## transition state of the gas-phase reaction Hf(CH3)2Cp2 + SiF(OSiH3)3 → Hf(CH3)Cp2F + Si(CH3)(OSiH3)3, singlet path; second reactant: a molecular model of a fluoride; surface modeled: silica
ωB97X-D3(BJ) results
interatomic distance R(Si-C) of the incipient bond: 2.46 Å
Mayer bond order of the developing silicon–carbon bond: 0.35

## second saddle point along the reaction path for Si–C bond rupture by HF in water-solvated Si(NH2)3-CH2SiH3 (cluster model for SiCN), 3 further explicit waters, etchant at 1 mol/L, associative path; at this point: Si-O forms and H transfer
B3LYP-D4/C-PCM results
distance between the central Si and the leaving C: 1.884 Å
absolute value of the imaginary frequency: 172 cm⁻¹
silicon–oxygen separation along the forming bond: 2.633 Å
attack angle relative to the bond to the leaving group: 167 degrees